Simulation summary

Zn on free-standing 1L h-BN with an H-passivated single-ring hexavacancy, one H on each of its 6 edge atoms | rev-vdW-DF2 on r²SCAN+rVV10 geometries (remark: not checked against measurements) | through-sheet diffusion barrier from where the atom lands 1.50 eV
decomposition of surface-bound CH2C to surface-bound CHC and H on Ir(111) with 3.9 coadsorbed I atoms per nm², lateral cell area: 1.03 nm² | optB88-vdW//rev-vdW-DF2 (remark: not checked against measurements) | reaction energy with each species adsorbed separately 0.93 eV
InGaZnO4 (amorphous, quench rate = 3 K/ps), Zn atom (bonded to 4 O at 1.97 to 2.02 Å), pristine, quenched model 4 | r²SCAN (remark: such values missed their lab check; a learned potential made the glass) | nuclear quadrupole coupling constant C_Q of ⁶⁷Zn 24.7 MHz | asymmetry parameter η of the electric field gradient tensor 0.60
isolated system of one neutral gallium atom and one neutral iridium atom, energies in the center-of-mass system, classical scattering by the repulsive branch of the lowest state identified | scalar-relativistic PBE0 (remark: not checked against measurements) | diffusion cross-section Q⁽¹⁾ at E = 100 eV 4.53 Å² | diffusion cross-section Q⁽¹⁾ at E = 300 eV 2.93 Å² | diffusion cross-section Q⁽¹⁾ at E = 1000 eV 1.67 Å² | diffusion cross-section Q⁽¹⁾ at E = 3000 eV 0.944 Å²
α-cristobalite-type SiO2(101) with 4.9 CH3/nm² attached to surface silicon atoms, surface C atom (bonded to 3 H, and to F of the adsorbate; 0.8 Å above the adsorbate-free surface's top heavy atom) beside reacted F2 (split into CH3F (with CH3 from the slab, with no bond to the surface) and F (on Si)), adsorbed at an areal density of 0.61/nm² | r²SCAN on r²SCAN+rVV10 geometries (remark: other products may be lower) | ground-state partial charge on C from Bader analysis 0.56 e | net Bader charge of the core-ionized carbon atom, core-hole charge included -0.43 e
gas-phase reaction La(NMe2)3 → LaH(NMe2)2 + MeN=CH2 | transition-state theory on ωB97M(2)//PBE0-D3(BJ) (remark: not checked against measurements; the saddle lies below the separated products) | log10 of the high-pressure-limit rate constant in s⁻¹ at 200 °C -1.7 | log10 of the high-pressure-limit rate constant in s⁻¹ at 300 °C 2.1 | log10 of the high-pressure-limit rate constant in s⁻¹ at 400 °C 4.7
amorphous Al2O3 surface at a coverage of 7.2 OH per nm², intact adsorbed MeCHO, adsorbed at an areal density of 0.90/nm² | r²SCAN on r²SCAN+rVV10 geometries (remark: one small patch, and a learned potential made the glass; the surface is metastable, as it has a lower form; at best metastable, as a reacted form is lower) | vacuum level with the adsorbate relative to that of the adsorbate-free surface -0.80 eV
near-interface Ge dangling bond backed by three Ge, GeO2 on Ge(001), 1.5 Å into the Ge from interface 2, total charge +1, reaction: Ge-H + H on an anion → bare Ge + H2 | r²SCAN + transition-state theory with a kT/h prefactor (remark: one path at one site in one model; the reactants have a lower arrangement; not checked against measurements) | log10 of the forward rate constant (s⁻¹) from the ZPE-corrected barrier at 125 °C 3.5 | log10 of the forward rate constant (s⁻¹) from the ZPE-corrected barrier at 400 °C 7.6
Cl-covered monoclinic HfO2(-111), 9.2 Cl atoms/nm², reaction Hf* + 4 Cl* + 2 PEt3(g) → Hf vacancy + HfCl4(PEt3)2(g) at a top Hf atom (originally bonded to 4 O and 3 Cl), A = 1.31 nm² per surface cell | HSE06-D3(BJ)//r²SCAN+rVV10 (remark: not checked against measurements; includes the strain of a crowded layer; may include a rearrangement of the surface) | overall reaction energy per atom removed -0.37 eV
Ni-doped stepped Mo(321) (one substitutional dopant in the top plane) | r²SCAN+rVV10 on rescaled rev-vdW-DF2 geometries (remark: the same calculation in rev-vdW-DF2 missed its lab check on pure metals) | energy change on replacing one Mo with Ni (solid Mo and ferromagnetic solid Ni reservoirs) -0.32 eV | E_seg (vs. equivalent site 4.0 Å deep, negative when this site is preferred) -1.31 eV
gaseous Ru(CO)4, name: tetracarbonylruthenium | ωB97M-V//ωB97X-D3(BJ) | C 2p contribution to the orbital occupied by the extra electron at the optimized anion geometry 45 % | O 2p contribution to the orbital occupied by the extra electron at the optimized anion geometry 20 % | Ru 4d contribution to the orbital occupied by the extra electron at the optimized anion geometry 17 % | C 2s contribution to the orbital occupied by the extra electron at the optimized anion geometry 8 % | portion of the geometry-optimised anion's extra-electron orbital falling outside the shells occupied in the free atoms 7 % | RMS radius of the excess-electron orbital in the relaxed anion 2.2 Å
adsorbed CHCCHCCCHCHO on Ru(10-11) | detailed balance with unit sticking on r²SCAN+rVV10//rev-vdW-DF2 (remark: the same calculation in rev-vdW-DF2 missed its lab check on binding energies) | log10 of the desorption rate constant in s⁻¹ at 200 °C -68.6 | log10 of the desorption rate constant in s⁻¹ at 300 °C -52.9 | log10 of the desorption rate constant in s⁻¹ at 400 °C -41.8
gaseous Ru(C2H4)(CO), name: carbonyl(ethylene)ruthenium | PBE0-D3(BJ)//ωB97X-D3(BJ) (remark: a ground state's spin is unsure) | electronic energy difference (triplet minus singlet) 0.13 eV
B2 ScPt, r2SCAN lattice parameters and atomic positions | PBEsol + Boltzmann transport with a constant mean free path (remark: not checked against measurements; the lattice has imaginary phonons at 295 K in one or more functionals) | orbital magnetoresistance with the field perpendicular to the current (three-axis average, field × mean free path = 100 T nm) 0.77 % | orbital magnetoresistance with the field perpendicular to the current (three-axis average, field × mean free path = 1000 T nm) 18 % | longitudinal orbital MR (three-axis average, field × mean free path = 100 T nm) 0.41 % | longitudinal orbital MR (three-axis average, field × mean free path = 1000 T nm) 8.0 %
zincblende silicon carbide, point defect Mo_C, Mo relaxes away from the ideal site, net defect charge +2, phonon scattering by carriers not included | r²SCAN + T-matrix and Boltzmann transport (remark: this method missed its lab check on dopants that give free carriers; the defect's scattering is probably a little low; may not be converged in the phonon mesh) | defect concentration at which κ_latt(300 K) is 10% below its defect-free value 1.4e+18 cm⁻³ | defect concentration at which κ_latt(300 K) is 50% below its defect-free value 3.1e+19 cm⁻³
silicon-I, point defect Mo_i, charge +1, spin 1/2, about C3v symmetry, nucleus: Si with 4 Si at 2.35 to 2.46 Å and 1 Mo at 2.72 Å, 2.72 Å from the atom with the most spin, mean of 3 alike | PBEsol on HSE06 geometries (remark: sensitive to the k-mesh; the isotropic part lacks core polarization) | ²⁹Si Fermi contact term -3.98 MHz | ²⁹Si dipolar hyperfine coupling T (A∥ = a_iso + 2T) -4.98 MHz
wurtzite gallium nitride in P63mc, #186, Vac_N-Vac_Ga pair, charge +1, spin 1/2, about C1 symmetry, nucleus: N with 3 Ga at 1.92 to 1.93 Å, with the most spin | HSE06 | PAW-sphere p spin population of the atom 0.537 electrons
antiperovskite La3InC, r2SCAN lattice parameters and atomic positions | LAK + Boltzmann transport with a constant relaxation time (remark: the same calculation in r2SCAN missed its lab check on Hall coefficients for a constant mean free path) | 295 K ordinary Hall coeff. (low field, − for electrons, + for holes) 18.4 ×10⁻¹⁰ m³/C
Ge (Fd-3m) doped with 1.85 at.% substitutional Bi (8.1×10²⁰ cm⁻³), periodic dopants in charge state q = 0, undoped lattice parameters from r2SCAN | r²SCAN (remark: not checked against measurements; rough, as the carriers share unlike valleys) | calculated bandgap shift caused solely by the dopants' lattice strain -0.062 eV
Sc at the Σ11 (113)[1-10] symmetric tilt grain boundary in fcc Cu, substituting for Cu, 3.14 solute atoms per nm² | LAK + Landauer transport (remark: the same calculation in r2SCAN missed its lab check on pure metals' clean boundaries; may not be converged) | increase in resistance-area product over the clean boundary 0.331 fΩ m² | resistance-area product 0.398 fΩ m² | 1 − T̄ (T̄ = mean electron transmission probability) 31.1 % | area-normalised Landauer conductance, G/A 0.7807 ×10¹⁵ S/m²
Hf2PdSb3 in P-4m2, #115, r2SCAN lattice parameters and atomic positions | r²SCAN + Boltzmann transport with a constant mean free path (remark: this method missed its lab check; so anisotropic that a polycrystal's value can lie far from the mean) | ordinary low-field Hall coefficient RH for B ∥ a at 295 K (negative for electrons) 8.39 ×10⁻¹⁰ m³/C | low-field ordinary Hall coefficient RH at 295 K for B ∥ c -1.21 ×10⁻¹⁰ m³/C | 295 K ordinary Hall coeff. (low field, avg. over directions, − for electrons, + for holes) 5.19 ×10⁻¹⁰ m³/C
titanium in P63/mmc, #194, random distribution of Si on the Ti sublattice, 12.0 defects per 100 lattice sites | LDA on PBEsol geometries | electronic density of states at the Fermi energy, N(EF) 1.1 states/(eV atom)
aqueous cleavage of the B-N bond of B(OH)2-NHBH2 (a cluster model of boron nitride) by water, microsolvated by 3 additional waters, in pure water, associative channel | B3LYP-D4/C-PCM (remark: this method missed its lab check; a lower path may exist) | rise in G at 25 °C evaluated between the same two points as the ωB97M-V barrier 103.8 kJ mol⁻¹
sphalerite-structure GaN:Sb (25 at.% of cations), 0 GPa, Ga36Sb12N48 quasirandom supercell, single configuration | r²SCAN+rVV10 | crystal volume per cation-sublattice site 25.25 Å^3
gas-phase reaction GeCl3I → GeCl3 + I | r²SCAN-D4//PBE0-D3(BJ) | ΔH_diss(298 K) of the bond 232.0 kJ mol⁻¹
(100) crystal plane of beta-phase ZrF4, as a surface, ligand transfer F* + SiHCl(CH3)2 → Cl* + SiHF(CH3)2, which hands Cl to a top Zr atom (originally bonded to 6 F), A = 1.54 nm² per surface cell | transition-state theory on ωB97M-V//r²SCAN+rVV10 (remark: r2SCAN+rVV10 missed its lab check on barriers) | log10 of the pseudo-first-order rate constant in s⁻¹ per free site, from the gas at 1 Torr and 150 °C -0.3 | log10 of the pseudo-first-order rate constant in s⁻¹ per free site, from the gas at 1 Torr and 250 °C -0.3 | log10 of the pseudo-first-order rate constant in s⁻¹ per free site, from the gas at 1 Torr and 350 °C -0.2 | log10 of the kinetic constant in s⁻¹ for the adsorbed molecule passing over the barrier at 150 °C 1.1 | log10 of the kinetic constant in s⁻¹ for the adsorbed molecule passing over the barrier at 250 °C 3.1 | log10 of the kinetic constant in s⁻¹ for the adsorbed molecule passing over the barrier at 350 °C 4.5
isolated slab with 8 metal-atom layers built from bulk P21/c ZrO2 in the (110) orientation, with 3 adsorbed H2O per face in a 39 Å² surface unit cell | one-shot HSE06 on r²SCAN+rVV10 orbitals and geometries (remark: not checked against measurements; sensitive to the arrangement of H) | ionisation energy minus that of the adsorbate-free film (taken from the bulk valence band edge, mean of both sides) 0.15 eV
CH2CNCH* → CHCNCH* + H* on Al/Ir-terminated IrAl(110) | harmonic transition-state theory on rev-vdW-DF2 (remark: this method missed its lab check on barriers) | log10 kf(200 °C) in s⁻¹ 8.8 | log10 kf(300 °C) in s⁻¹ 9.5 | log10 kf(400 °C) in s⁻¹ 10.0 | log10 of the reverse rate constant in s⁻¹ at 300 °C, per site at unit coverages 7.3
amorphous oxide of Ga and Zn in the atomic ratio 2:1, O atom (bonded to 3 Ga; 2.84 Å from the defect) at an O vacancy holding one H (charge -1; as H on metal; the missing O was bonded to 2 Ga and 1 Zn; nearest metals Ga at 1.3 Å, Ga at 2.0 Å, Zn at 2.1 Å, Ga at 3.1 Å and Ga at 3.3 Å) | LAK on r²SCAN geometries (remark: such values missed their lab check; a learned potential made the glass; metals trap two of the electrons, and in HSE06 such forms are almost never as stable as charge +1) | ¹⁷O QCC (C_Q) 5.72 MHz
Si(001)-(2×1)-Cl surface, reaction P(SiH3)3(g) + Cl* → P(SiH3)2* + SiH3Cl(g) (exchange with a surface group; the two bonds swap partners) at a surface Ge atom next to Ge, lateral cell area of 2.36 nm² | rev-vdW-DF2//r²SCAN+rVV10 (remark: not checked against measurements; includes a rearrangement after desorption) | overall kinetic barrier for reaction and desorption (largest cumulative climb between any state and a later one) 0.91 eV
Mo native oxide, modeled as a-MoO3 with 4.1 OH/nm², HfCl4 adsorbed, slab cell with a surface area of 1.46 nm² | r²SCAN+rVV10 (remark: not checked against measurements; one patch of a glass that a learned potential made) | non-dissociative adsorption energy (negative if bound) -1.16 eV
the gas-phase reaction SbH3 + HF → SbH2F + H2 | ωB97M-V//PBE0-D3(BJ) (remark: not checked against measurements) | reaction enthalpy at 298 K -16.8 kJ mol⁻¹ | ΔG (298 K, 1 bar) -14 kJ mol⁻¹ | ΔG (500 K, 1 bar) -13 kJ mol⁻¹ | ΔG (700 K, 1 bar) -12 kJ mol⁻¹